First-principles data

Crystal  Space group  System  Method  Remark  ΔE_f [eV atom⁻¹]
MgZnLa2In2  Immm, No. 71  -  PET-MAD-S 1.6 (machine-learned potential)  -  -0.46
Ba2Ag3Se2P2  I4/mmm, No. 139  -  GGA-PBEsol  -  -0.56
Mn2Co3Sn  P-3m1, No. 164  -  MACE-MPA-0 (machine-learned potential)  -  -0.08
Hf2MoPt  P4/mmm  -  RPA@r2SCAN  -  -0.64
Au2HgSiSSe3  Cm, No. 8  -  r2SCAN-L  doubtful: it includes the strain energy of another functional's geometry  -0.17
HgSnS  Cmcm, No. 63  -  r2SCAN+rVV10  -  -0.30
MnGe4Se5  Immm, No. 71  -  HSE06 hybrid DFT  doubtful: it includes the strain energy of another functional's geometry  -0.32
In7NP6  R3m, No. 160  -  GGA-PBEsol  -  -0.10
Sc2CuIn3  P3m1  -  r2SCAN+D3(BJ)-ATM  -  -0.43
Lu2SSe2  C2/m, No. 12  ordered C2/m structure  SevenNet-l3i5 (machine-learned potential)  -  -1.91
CaRhSe3  Cmcm, No. 63  -  SevenNet-l3i5 (machine-learned potential)  -  -0.88
LaZn2In  Cmcm, No. 63  -  PET-OMat-S (machine-learned potential)  -  -0.44
PbSn2Mg2Te5  I4mm  -  r2SCAN meta-GGA  -  -0.56
HfAgCuAl  F-43m, No. 216  -  MS1  -  -0.26
Ge6S2SeTe3  C2/m, No. 12  -  GGA-PBEsol  -  -0.17
TiWNiCu  Pm, No. 6  -  r2SCAN+rVV10  doubtful: it includes the strain energy of another functional's geometry  -0.02
ZrPd2Ga  Fm-3m, No. 225  -  SOGGA  -  -0.76
MnFe5In4  P4/mmm, No. 123  -  OFR2  doubtful: it includes the strain energy of another functional's geometry  0.26
SnCd3S4  Pm, No. 6  -  PBEsol+D3(BJ)  doubtful: it includes the strain energy of another functional's geometry  -0.53
Ni4Cu5Al3  P3m1, No. 156  -  GGA-PBEsol  -  -0.29
AlGaSSe2  Pmm2, No. 25  -  SG4  -  -0.67
Ba2TlNbO6  Fm-3m, No. 225  -  MACE-MPA-0 (machine-learned potential)  -  -2.45
Ga2Te5  Cmc2_1, No. 36  -  DFT-LDA  doubtful: it includes the strain energy of another functional's geometry  -0.18
Ni7GeAs2  I4/mmm, No. 139  -  DFT-LDA  doubtful: it includes the strain energy of another functional's geometry  -0.25